Calculated properties

When Cs2Co2O5 (space group Cmcm) is calculated with r²SCAN+U, the average volume per atom is 22.1 Å³/atom. We ran HSE on orthorhombic La$_{2}$ZnO$_{4}$ (space group Cmce, orthorhombic) and found that its calculated bandgap is 3.28 eV.